Computed values

With rVV10, we obtain for Bi2AsPSe8 (P1) a bulk modulus K of 28 GPa.
With RPA@r2SCAN, we obtain for IrNaS2 (R-3m) an enthalpy of formation of -0.89 eV/atom.
Calculations on CdH6IrNa (F-43m) with vdW-DF2 yield a volume per atom of 10.2 Å³ per atom.
With GAM, we obtain for Cs2F6NaTl (Fm-3m) a volume per atom of 19.4 Å³ per atom.
Calculations on Cl6HfLi2 (R-3) (-1% [11-20] uniaxial strain) with r2SCAN+D3(BJ) yield a lowest zone-center optical phonon frequency (negative if imaginary) of 91.20 cm⁻¹.
With LC-ωPBE, we obtain for 1T-ZrS2 (P-3m1) a calculated electronic band gap of 6.30 eV. When ZrS2 (P-3m1) is measured, the band gap is 1.68 eV (1T).
With DFT-HSE06, we obtain for TlAsF6 (R-3) a calculated electronic band gap of 6.20 eV.
Calculations on MgZnAl (F-43m) with GAM yield an electronic density of states near the Fermi level (within about 0.2 eV) of 0.332 states/eV per atom, an average Fermi velocity of 10.64 10⁵ m/s, a polycrystalline shear modulus in the Voigt-Reuss-Hill approximation of 23.20 GPa, an E_VRH of 61.12 GPa, a second-order elastic constant C11 of 78.38 GPa and a second-order elastic constant C12 of 44.39 GPa.
With DFT-r2SCAN, we obtain for H4La4S2SeTe (C2/m) (+1.5% isotropic strain within the (010) plane) a calculated Eg^dir of 2.332 eV.
Calculations on LuCuSn (P63mc) with PET-MAD-S 1.6 (machine-learned potential) (remark: without LO-TO splitting) yield a highest Γ-point phonon frequency of 183 cm⁻¹.
With DFT (LDA), we obtain for KN3 (R-3m) a conduction-band effective mass of 1.10 m₀.
Calculations on Br4C6O6Ru2 (C2/m) (pressurized to 1 GPa) with rVV10 yield a calculated electronic band gap of 2.02 eV.
Calculations on Rb2LaBiTe4 (P2/m) with vdW-DF3-opt1 yield an enthalpy of formation of -1.08 eV/atom.
Calculations on MgMn2Y4Zn5 (I4mm) with AM05 yield an electronic density of states near the Fermi level (within about 0.4 eV) of 0.833 states/eV per atom, a near-EF spin polarization of -19.08 % and a largest local magnetic moment (spin contribution) of 3.479 Bohr magnetons.
Calculations on F5Li2MoO (Cm) with DFT-PBEsol yield a bulk modulus K of 57 GPa.
Calculations on HgSb2 (I4122) with DFT-HSE06 yield an enthalpy of formation of 0.03 eV/atom.